Simulation summary

With PBEsol, we obtain for Ti4In2CN in P-3m1 (+3% uniaxial strain along [11-20]) a mean transverse strain of -0.621 %. With PBE, we obtain for Sn3Ge5 in P3m1 (+2% uniaxial strain along [1-100]) a mean transverse strain of -0.410 %. Calculations on SbNbTe4 in No. 187 (uniaxially strained by -1.2% along [1-100]) with PBE+D3(BJ) yield a mean transverse strain of 0.316 %. Calculations on MnZn3 in No. 194 (uniaxially strained by -1% along [1-100]) with PBEsol yield a mean transverse strain of 0.330 %. Calculations on hexagonal close-packed Zn (uniaxially strained by +2% along [0001]) with PBE yield a mean transverse strain of -0.099 %. With r2SCAN, we obtain for Hf2ZrTiO8 in No. 121 (uniaxially strained by -2% along [110]) a mean transverse strain of 1.031 %. Calculations on Mo2S3Te in No. 156 (uniaxially strained by +3% along [0001]) with PBE+D3(BJ) yield a mean transverse strain of -0.122 %. With PBE, we obtain for WMoRu6 in No. 187 (uniaxially strained by +1% along [0001]) a mean transverse strain of -0.241 %.